formula  symmetry  case  functional  result
Hg$_4$Se$_2$Te$_5$Zn$_3$  #160  +1.6% isotropic strain within the (11$\bar{2}$0) plane  Stillinger-Weber (force field)  lowest optical phonon at the zone centre (negative if imaginary) 19.25 cm⁻¹
Al$_2$MoPt  #123  using the MoCuAl$_2$ cell parameters  SevenNet-l3i5 (machine-learned potential)  lowest optical phonon at the zone centre (negative if imaginary) 108.2 cm⁻¹
GeLa$_2$MoO$_8$  #82  +0.8% isotropic strain within the (001) plane  DFT-r2SCAN  lowest optical phonon at the zone centre (negative if imaginary) 82.03 cm⁻¹; mean electronic relative permittivity 4.279; long-wavelength refractive index (mean over directions) 2.069; birefringence (extraordinary less ordinary index) -0.049
Ti2Nb2N3  C2/m  -  MACE-MPA-0 (machine-learned potential)  lowest optical phonon at the zone centre (negative if imaginary) 157.1 cm⁻¹